Computed values

| crystal | space group | case | method | remark | result |
|---|---|---|---|---|---|
| copper aluminum tin selenide CuAlSnSe4 | I-4 | mobile electrons | HSE06+SOC | - | highest power factor over relaxation time (300 K) 6.9 ×10¹⁰ W/(m K² s); highest power factor over relaxation time (600 K) 21 ×10¹⁰ W/(m K² s); highest power factor over relaxation time (900 K) 36 ×10¹⁰ W/(m K² s) |
| magnesium zinc telluride MgZnTe2 | P-4m2 | mobile electrons | HSE06+SOC | - | highest power factor over relaxation time (with a coefficient of at least 100 microvolt per K, 300 K) 1.6 ×10¹⁰ W/(m K² s); highest power factor over relaxation time (with a coefficient of at least 100 microvolt per K, 600 K) 12 ×10¹⁰ W/(m K² s); highest power factor over relaxation time (with a coefficient of at least 100 microvolt per K, 900 K) 33 ×10¹⁰ W/(m K² s) |
| Ba4TeSe3 | Pmmm | hole carriers | HSE06+SOC | - | highest power factor over relaxation time (300 K) 9.6 ×10¹⁰ W/(m K² s); highest power factor over relaxation time (600 K) 26 ×10¹⁰ W/(m K² s); highest power factor over relaxation time (900 K) 40 ×10¹⁰ W/(m K² s) |
| Ba4BiPO | I4mm | hole carriers | HSE06+SOC | - | highest power factor over relaxation time (300 K) 3.2 ×10¹⁰ W/(m K² s); highest power factor over relaxation time (600 K) 8.0 ×10¹⁰ W/(m K² s); highest power factor over relaxation time (900 K) 12 ×10¹⁰ W/(m K² s) |
| CuAu2InO6 | C2/c | electrons | HSE06+SOC | - | highest power factor over relaxation time (300 K) 14 ×10¹⁰ W/(m K² s); highest power factor over relaxation time (600 K) 22 ×10¹⁰ W/(m K² s); highest power factor over relaxation time (900 K) 24 ×10¹⁰ W/(m K² s) |
| Ag2SnTeSe2 | Cmc21 | mobile electrons | HSE06+SOC | - | highest power factor over relaxation time (300 K) 1.1 ×10¹⁰ W/(m K² s); highest power factor over relaxation time (600 K) 3.0 ×10¹⁰ W/(m K² s); highest power factor over relaxation time (900 K) 6.4 ×10¹⁰ W/(m K² s) |
| alpha-Na2UO4 | - | mobile electrons | HSE06+SOC | The electrons are so heavy that they may hop rather than move in bands, which the calculation assumes | highest power factor over relaxation time (300 K) 26 ×10¹⁰ W/(m K² s); highest power factor over relaxation time (600 K) 26 ×10¹⁰ W/(m K² s); highest power factor over relaxation time (900 K) 22 ×10¹⁰ W/(m K² s) |
| pretulite (ScPO4) | - | hole carriers | HSE06+SOC | - | highest power factor over relaxation time (300 K) 9.3 ×10¹⁰ W/(m K² s); highest power factor over relaxation time (600 K) 34 ×10¹⁰ W/(m K² s); highest power factor over relaxation time (900 K) 55 ×10¹⁰ W/(m K² s) |